DFT results

formula & space group & method & worst-axis ρ_0λ [×10⁻¹⁶ Ω m²] \\
\hline
Sc2HfNiIr2Al3 & Amm2 & DFT-r2SCAN & 31.8 \\